Simulation summary

## rhombohedral TlErS2(0001)/trigonal BaMg2As2(0001) heterostructure
r2SCAN+rVV10 with HSE06 band edges results
remark: 4f levels left out
barrier height for holes going from the film to the substrate: 0.00104 eV
barrier height for electrons going from the substrate to the film: 0.240 eV

## cubic CsBr(110)/cubic Dy2O3(110) heterostructure
r2SCAN+rVV10 with HSE06 band edges results
remark: 4f levels left out
barrier height for holes going from the film to the substrate: -0.313 eV
barrier height for electrons going from the substrate to the film: -0.238 eV

## orthorhombic SrN6(113)/tetragonal CuInS2(101) heterostructure
r2SCAN+rVV10 with HSE06 band edges results
barrier height for holes going from the film to the substrate: -1.86 eV
barrier height for electrons going from the substrate to the film: 1.87 eV

## cubic ZnS(100)/cubic AlP(100) heterostructure, lattice match 2
r2SCAN+rVV10 with HSE06 band edges results
barrier height for holes going from the film to the substrate: -0.198 eV
barrier height for electrons going from the substrate to the film: 0.940 eV